DFT results

According to PBEsol ΔSCF on HSE06 geometries, an O atom (bonded to 1 Al at 1.74 Å, 1 Zn at 1.97 Å and 1 In at 2.18 Å; 3.1 Å from the defect's centre; 2.0 Å into the amorphous InGa3Zn2O8 from the interface) at an O vacancy with added S (charge 0; 0.6 Å into the amorphous Al2O3 from the interface) in a stack of bilayer of a-Al₂O₃ on top of a-InGa₃Zn₂O₈ (remark: atoms' shifts narrowly missed their lab check; one small model of the interface; includes a wider rearrangement of the stack) has a change in the same atom's O 1s binding energy on introducing the defect of 0.28 eV, an initial-state contribution to the O 1s core-level shift relative to the same atom without the defect of 0.40 eV and a screening part of the defect-induced O 1s core-level shift (same atom, with vs. without the defect) of -0.12 eV.

At the r2SCAN ΔSCF level, an O atom (neighbours Ga at 1.86 Å (which has 4 O), Ga at 1.89 Å (4 O), Ga at 1.98 Å (3 O); 3.29 Å from the defect) at an O vacancy (charge 0; the missing O was bonded to 2 In, 1 Ga and 1 Zn; nearest metals In at 1.7 Å, Ga at 1.8 Å, In at 2.7 Å, Zn at 2.7 Å and Ga at 3.6 Å) in non-crystalline In–Ga–Zn oxide with [In]:[Ga]:[Zn] = 3:1:2 (remark: not checked against measurements; a learned potential made the glass) shows a ΔBE(O 1s) relative to the O mean in the defect-free film of 0.72 eV.

At the r2SCAN ΔSCF on r2SCAN+rVV10 geometries level, an O atom (in C2H7O3Si; bonded to 2 O) of the adsorbed product of the step O-SiHMe2* + O3 → O-SiMe2(OOOH)* (earlier: SiH2Me2 binds at O-H and loses H as H2) on α-cristobalite SiO₂ (101) with silanol number αOH = 4.9 nm⁻² (single silanols) (coverage 0.61 per nm²) (remark: not checked against measurements; the product may have lower forms; less sure, as electrons probably drifted into a level that the hole pulls down) shows an oxygen 1s core-level binding-energy shift relative to O bonded to 2 O in gaseous O₃ of -6.60 eV and a final-state effect on the O 1s binding-energy shift with respect to O bonded to 2 O in gaseous O₃ of -1.93 eV.

According to PBEsol ΔSCF on HSE06 geometries, an O atom (bonded to 1 H at 1.00 Å and 1 Si at 1.59 Å with an angle of 117°; 3.3 Å from the defect's centre; 4.0 Å into the amorphous SiO2 from the interface) at a Si dangling bond (backed by three O) with added S (charge -1; 2.9 Å into the amorphous SiO2 from the interface) in a stack of SiO2 on Si(001) (remark: atoms' shifts narrowly missed their lab check; one small model of the interface) has a change in the same atom's O 1s binding energy on introducing the defect of -1.58 eV, an initial-state contribution to the O 1s core-level shift relative to the same atom without the defect of -1.13 eV and a screening part of the defect-induced O 1s core-level shift (same atom, with vs. without the defect) of -0.45 eV.

According to r2SCAN ΔSCF on HSE06 geometries, an O atom (bonded to 3 Al at 1.79 to 1.94 Å; 4.3 Å from the defect's centre; 4.4 Å into the amorphous Al2O3 from the other interface) at an O vacancy (charge +2; 3.3 Å into the amorphous Al2O3 from the interface) in a stack of bilayer of a-Al₂O₃ on top of a-In₃GaZn₂O₈ (remark: atoms' shifts narrowly missed their lab check; one small model of the interface; includes a wider rearrangement of the stack) has a change in the same atom's O 1s binding energy on introducing the defect of 1.50 eV.

According to LAK ΔSCF on r2SCAN geometries, an O atom (neighbours Ga at 1.86 Å (which has 4 O), Ga at 1.90 Å (5 O), Ga at 2.02 Å (6 O)) in amorphous Ga₂O₃ (defect-free, quenched sample 8) (remark: not checked against measurements; a learned potential made the glass) has a ΔBE(O 1s) relative to the O mean in the defect-free film of 0.00 eV.

At the r2SCAN ΔSCF level, an O atom (neighbours Ga at 1.84 Å (which has 4 O), In at 2.12 Å (3 O), Zn at 2.13 Å (4 O), In at 2.21 Å (6 O); 3.18 Å from the defect) at an O vacancy holding one H (charge -1; as H on metal; the missing O was bonded to 3 In; nearest metals In at 1.7 Å, In at 1.7 Å, In at 2.2 Å, Zn at 3.1 Å and Zn at 3.3 Å) in low-density amorphous structure of InGaZnO₄ at 4.75 grams per cubic centimetre (remark: not checked against measurements; a learned potential made the glass; it may ionize in a larger cell; metals trap two of the electrons, and in HSE06 such forms are almost never as stable as charge +1; without the cell's charged background, about 0.2 eV higher per unit of positive charge) shows a ΔBE(O 1s) relative to the O mean in the defect-free film of -0.53 eV.

According to r2SCAN ΔSCF, an O atom (neighbours In at 2.03 Å (which has 6 O), In at 2.07 Å (5 O), In at 2.15 Å (6 O); 2.72 Å from the defect) at an O vacancy holding one H (charge +1; as H on metal; the missing O was bonded to 2 In and 2 Ga; nearest metals Ga at 1.8 Å, Ga at 2.6 Å, In at 2.7 Å, Ga at 3.5 Å and Ga at 3.5 Å) in amorphous In-Ga oxide (In:Ga = 2:1) (remark: not checked against measurements; a learned potential made the glass; includes a lasting rearrangement of the glass; without the cell's charged background, about 0.2 eV higher per unit of positive charge) has a ΔBE(O 1s) relative to the O mean in the defect-free film of -0.36 eV.

At the LAK ΔSCF on r2SCAN geometries level, an O atom (bonded to 1 Si at 1.71 Å and 2 Al at 2.00 Å; bonded to the added Si; 3.8 Å into the amorphous Al2O3 from the electrode's outer plane) at Si on Al's site (2.2 Å into the amorphous Al2O3 from the electrode's outer plane) in a stack of TiN(001)/a-Al₂O₃/TiN(001) (+5.2 O/nm²) (remark: atoms' shifts narrowly missed their lab check; one small model of the interface; the stack has a lower, rebuilt form) shows a change in the same atom's O 1s binding energy on introducing the defect of 0.68 eV.

At the PBEsol ΔSCF on r2SCAN geometries level, Si on Ge's site next to Si on Ge's site in rutile GeO2 in P42/mnm (charge 0, atom: O with 2 Si at 1.81 to 1.88 Å and 1 Ge at 1.90 Å, 1.8 Å from the defect) (remark: such values missed their lab check) shows an O 1s core-level shift (CLS) referenced to the ideal bulk crystal of 0.05 eV.

At the r2SCAN ΔSCF level, a pair made of an O vacancy and Hf-site Y in monoclinic HfO₂ (charge +1, on the O site with 3 Hf at 2.04 to 2.14 Å, atom: O with 2 Hf at 1.99 to 2.09 Å and 1 Y at 2.24 Å, 2.2 Å from the defect) (remark: such values missed their lab check) shows a ΔEB(O 1s) relative to the same site in the perfect lattice of 0.19 eV, a ΔEB(O 1s) relative to the perfect-crystal O site average of -0.05 eV, an initial-state contribution to the O 1s core-level shift relative to the same site in the perfect crystal of 0.22 eV and a ΔEB(O 1s) due to final-state effects (vs. the same site in the pristine host) of -0.03 eV.

At the HSE06 ΔSCF level, an O atom (bonded to 2 Si at 1.61 to 1.63 Å with an angle of 151°; 3.6 Å from the defect's centre; 5.4 Å into the amorphous SiO2 from the interface) at interstitial H (charge +1; 3.3 Å into the amorphous SiO2 from the interface) in a stack of amorphous Al2O3 on amorphous SiO2 (remark: atoms' shifts narrowly missed their lab check; one small model of the interface; includes this model's interface dipole) shows an EB − ⟨EB⟩ for O 1s (average taken inside the amorphous Al₂O₃ without the defect) of 1.23 eV.

At the LAK ΔSCF on r2SCAN geometries level, a hydroxyl's O at interstitial H (charge +1) in non-crystalline In–Ga–Zn oxide with [In]:[Ga]:[Zn] = 1:3:6 (remark: a learned potential made the glass; without the cell's charged background, about 0.2 eV higher per unit of positive charge; some sites aren't minima in HSE06; some sites include a lasting rearrangement of the glass) shows an average O 1s binding energy of the 6 sites bonded to 1 In and 2 Zn minus the average for O in the defect-free film of 1.30 eV and a mean O 1s core-level binding-energy shift over the 8 sites bonded to 3 Zn (relative to the O mean in the defect-free film) of 1.68 eV.

According to LAK ΔSCF on r2SCAN geometries, an O atom (neighbours Zn at 1.97 Å (which has 4 O), Zn at 2.00 Å (3 O), Zn at 2.06 Å (4 O), Zn at 2.16 Å (4 O); 1.76 Å from the defect) at an O vacancy holding one H (charge -1; as H on metal; the missing O was bonded to 1 Ga and 3 Zn; nearest metals Ga at 1.7 Å, Zn at 1.8 Å, Zn at 2.3 Å, Zn at 2.6 Å and Zn at 3.1 Å) in a-Ga-Zn-O (cation ratio Ga:Zn = 1:5) (remark: not checked against measurements; a learned potential made the glass; it may ionize in a larger cell; metals trap two of the electrons, and in HSE06 such forms are almost never as stable as charge +1; without the cell's charged background, about 0.2 eV higher per unit of positive charge) has a ΔBE(O 1s) relative to the O mean in the defect-free film of -0.90 eV.

According to r2SCAN ΔSCF, a pair made of a Hf vacancy and Hf-site Ta in Hf1 O4 Zr1 in #7 (polar orthorhombic phase, Hf and Zr in alternate (001) planes, charge -1, atom: O with 1 O at 1.48 Å and 1 Zr at 2.14 Å, 1.7 Å from the defect) (remark: such values missed their lab check) has a ΔEB(O 1s) relative to the same site in the perfect lattice of 1.23 eV, a ΔEB(O 1s) relative to the perfect-crystal O site average of 1.01 eV, an initial-state contribution to the O 1s core-level shift relative to the same site in the perfect crystal of 1.12 eV and a ΔEB(O 1s) due to final-state effects (vs. the same site in the pristine host) of 0.11 eV.

At the PBEsol ΔSCF on r2SCAN+rVV10 geometries level, an O atom (in O3Ru; bonded to Ru, and to 2 Si of the surface) of reacted RuO4 (split into O2Ru (on Ge and Si), O (on Si) and O (on Ge and Si)) on dimerized (100) face of Si₀.₅Ge₀.₅, each dimer carrying OH on its silicon atom and H on its germanium atom, with the OH groups zigzagging from side to side along the row (coverage 0.82 per nm²) (remark: not checked against measurements; one random arrangement of the alloy; other products may be lower) shows an O 1s binding energy minus that of O bonded to Ru in gaseous RuO₄ of -3.07 eV.